{"compound": "amorphous InGaZnO4 of low density (5.53 g/cm³)", "system": "O atom (neighbours Ga at 1.85 Å (which has 4 O), Ga at 1.89 Å (4 O), Zn at 2.03 Å (4 O); 2.53 Å from the defect) at an O vacancy (charge +2; the missing O was bonded to 1 In, 1 Ga and 1 Zn; nearest metals Zn at 2.4 Å, In at 2.5 Å, Ga at 2.7 Å, Zn at 3.0 Å and In at 3.2 Å)", "method": "r²SCAN with a full core hole", "remark": "such values missed their lab check; a learned potential made the glass", "O K-edge NEXAFS onset shift referenced to the same atom without the defect [eV]": 0.11, "O K-edge absorption centroid shift relative to the same atom without the defect [eV]": -0.23}
{"compound": "gallium(III) nitride", "system": "Li_{Ga}-Si_{Ga} pair, charge 0, spin 1/2, about Cs symmetry, nucleus: N with 4 Ga at 1.95 Å, 3.0 Å from the atom with the most spin", "method": "r²SCAN on HSE06 geometries", "remark": "in a test radical the isotropic part was over 25% off the all-electron value", "¹⁴N Fermi contact hyperfine constant [MHz]": 4.54, "¹⁴N dipolar HFCC A_dip (A∥ = A_iso + 2A_dip) [MHz]": 2.80}
{"compound": "α-Al2O3", "space_group": "R-3c", "system": "Rh on Al's site, charge -1, spin 1/2, about C1 symmetry, nucleus: Al with 6 O at 1.82 to 2.03 Å, 2.76 Å from the atom with the most spin", "method": "DD-PBE0 on HSE06 geometries", "²⁷Al CQ [MHz]": -1.93, "N↑ − N↓ in the atom's Voronoi cell [electrons]": -0.002}
{"compound": "dissociation of adsorbed Si3H8 into adsorbed SiH3SiH2 and SiH3 on Si-terminated NbSi2(10-12) with 6.5 preadsorbed Br atoms per nm²", "system": "simulation cell of 1.53 nm² in the surface plane", "method": "RPBE//rev-vdW-DF2", "remark": "the surface itself rearranges; the layer rearranges into a higher form than its reference, and a lower one may exist; only an estimate, as no saddle converged", "transition-state energy referenced to the vapor-phase reactant [eV]": 3.80}
{"compound": "amorphous In-Ga-Zn oxide (In:Ga:Zn = 1:4:1)", "system": "13 O atoms (those within 4 Å of the defect) at interstitial H (charge -1; as H on metal; nearest metals Zn at 1.8 Å, In at 1.9 Å, Ga at 2.9 Å, Zn at 2.9 Å and In at 3.1 Å)", "method": "r2SCAN", "remark": "not checked against measurements; a learned potential made the glass; usually not the lowest form at this charge; without the cell's charged background, about 0.2 eV higher per unit of positive charge", "mean initial-state O 1s core-level shift (CLS) in binding energy vs. the same atoms without the defect [eV]": -0.14}
{"compound": "Al2O3 on (0001) 4H-SiC", "system": "O atom (bonded to 4 Al at 1.77 to 2.14 Å; 2.0 Å from the defect's centre; 2.6 Å into the amorphous Al2O3 from the interface at the C face (000-1) of 4H-SiC) at an O vacancy (charge 0; 2.1 Å into the amorphous Al2O3 from the interface at the C face (000-1) of 4H-SiC) in a stack", "method": "PBEsol ΔSCF on HSE06 geometries", "remark": "atoms' shifts narrowly missed their lab check; one small model of the interface", "O 1s core-level shift with respect to the mean binding energy in the interior of a-Al2O3 without the defect [eV]": 0.04, "O 1s core-level shift in the initial-state approximation, relative to the average for atoms inside the amorphous Al2O3 in the absence of the defect [eV]": 0.52, "total minus initial-state O 1s BE shift, both measured from the mean line inside the amorphous Al2O3 with the defect absent [eV]": -0.48}
{"compound": "the aqueous conversion of [Ca(C6H4O2)(OH)(H2O)4]⁻ (capped octahedral, singlet, ligand bound by 2 phenolic O) to [Ca(C6H4O2)(OH)(H2O)4]⁻ (octahedral, singlet, ligand bound by 1 phenolic O)", "system": "ligand, in any protonation state: catecholate", "method": "ωB97M-V/SMD//B3LYP-D4 with 12 explicit outer waters and a learned potential's vibrations", "remark": "not checked against measurements; unsure by about 10 kJ/mol", "ΔG⦵ at 25 °C [kJ mol⁻¹]": 22.0}
{"compound": "non-crystalline Ga-Zn oxide of metal composition Ga:Zn = 1:2", "system": "Ga atom (bonded to 4 O at 1.81 to 1.88 Å), defect-free quenched configuration #5", "method": "LAK on r²SCAN geometries", "remark": "such values missed their lab check; a learned potential made the glass", "⁷¹Ga NMR quadrupolar coupling parameter C_Q [MHz]": -11.4}